Simulation summary

crystal  space group  system  theory  remark  result
α-quartz silicon dioxide  P3₂21  complex of N at the O position and Mg at the Si position (N_O–Mg_Si), energetically preferred configuration in each charge state  DFT-HSE06  the supercell may bias an open shell's anisotropy; not checked against measurements  slope of the formation energy with tensile biaxial strain in the (001) plane (charge +2, Fermi level at the valence band top) -59 meV/%; slope of the formation energy with tensile strain under uniaxial stress along [100] (charge +2, Fermi level at the valence band top, minimum over orientations) -49 meV/%; slope of the formation energy with tensile strain under uniaxial stress along [100] (charge +2, Fermi level at the valence band top, maximum over orientations) -1 meV/%
monoclinic hafnia  -  complex of W at the Hf position and Al at the Hf position (W_Hf–Al_Hf), energetically preferred configuration in each charge state  DFT-r2SCAN  the supercell may bias an open shell's anisotropy; not checked against measurements  slope of the formation energy with tensile biaxial strain in the (001) plane (charge -1, Fermi level at the valence band top) 188 meV/%; slope of the formation energy with tensile strain under uniaxial stress along [100] (charge -1, Fermi level at the valence band top) -11 meV/%
theta-aluminum oxide  -  complex of N at the O position and Ga at the Al position (N_O–Ga_Al), energetically preferred configuration in each charge state  DD-r²SCAN  the supercell may bias an open shell's anisotropy; not checked against measurements  slope of the formation energy with tensile biaxial strain in the (001) plane (charge 0) -124 meV/%; slope of the formation energy with tensile strain under uniaxial stress along [100] (charge 0) -41 meV/%
β-Ga2O3  C2/m  F on O's site next to Fe on Ga's site, in its lowest form at each charge  DD-r²SCAN  the pair may not be bound; the supercell may bias an open shell's anisotropy; not checked against measurements  slope of the formation energy with tensile biaxial strain in the (001) plane (charge +2, Fermi level at the valence band top) 21 meV/%; slope of the formation energy with tensile strain under uniaxial stress along [100] (charge +2, Fermi level at the valence band top) 50 meV/%
rhombohedral LAO  -  complex of an Al-site vacancy and N at the O position (V_Al–N_O), energetically preferred configuration in each charge state  DFT-r2SCAN  rough, as the host's stress is far from linear; the supercell may bias an open shell's anisotropy; not checked against measurements  slope of the formation energy with tensile biaxial strain in the (001) plane (charge +1, Fermi level at the valence band top) -115 meV/%; slope of the formation energy with tensile strain under uniaxial stress along [100] (charge +1, Fermi level at the valence band top, minimum over orientations) -86 meV/%; slope of the formation energy with tensile strain under uniaxial stress along [100] (charge +1, Fermi level at the valence band top, maximum over orientations) 11 meV/%
periclase (magnesia)  -  complex of a Mg-site vacancy and Al at the Mg position (V_Mg–Al_Mg), energetically preferred configuration in each charge state  HSEsol  the supercell may bias an open shell's anisotropy; not checked against measurements  slope of the formation energy with tensile biaxial strain in the (001) plane (charge +1, Fermi level at the valence band top, minimum over orientations) 7 meV/%; slope of the formation energy with tensile biaxial strain in the (001) plane (charge +1, Fermi level at the valence band top, maximum over orientations) 47 meV/%; slope of the formation energy with tensile strain under uniaxial stress along [110] (charge +1, Fermi level at the valence band top, minimum over orientations) -8 meV/%; slope of the formation energy with tensile strain under uniaxial stress along [110] (charge +1, Fermi level at the valence band top, maximum over orientations) 22 meV/%
hexagonal lanthana  P3̄m1  complex of an O-site vacancy and F at the O position (V_O–F_O), energetically preferred configuration in each charge state  DD-r²SCAN  the spin is unsure; the supercell may bias an open shell's anisotropy; not checked against measurements  slope of the formation energy with tensile biaxial strain in the (001) plane (charge -3, Fermi level at the valence band top) -290 meV/%; slope of the formation energy with tensile strain under uniaxial stress along [100] (charge -3, Fermi level at the valence band top, minimum over orientations) -70 meV/%; slope of the formation energy with tensile strain under uniaxial stress along [100] (charge -3, Fermi level at the valence band top, maximum over orientations) -37 meV/%
monoclinic ZrO2  P21/c  C on O's site next to Y on Zr's site, in its lowest form at each charge  DD-r²SCAN  the supercell may bias an open shell's anisotropy; not checked against measurements  slope of the formation energy with tensile biaxial strain in the (001) plane (charge +2, Fermi level at the valence band top) -154 meV/%; slope of the formation energy with tensile strain under uniaxial stress along [100] (charge +2, Fermi level at the valence band top) -1 meV/%
bixbyite yttria  -  complex of an Y-site vacancy and Al at the Y position (V_Y–Al_Y), energetically preferred configuration in each charge state  DFT-HSE06  not checked against measurements  slope of the formation energy with tensile biaxial strain in the (001) plane (charge -3, Fermi level at the valence band top, minimum over orientations) -132 meV/%; slope of the formation energy with tensile biaxial strain in the (001) plane (charge -3, Fermi level at the valence band top, maximum over orientations) 7 meV/%; slope of the formation energy with tensile strain under uniaxial stress along [110] (charge -3, Fermi level at the valence band top, minimum over orientations) -134 meV/%; slope of the formation energy with tensile strain under uniaxial stress along [110] (charge -3, Fermi level at the valence band top, maximum over orientations) 88 meV/%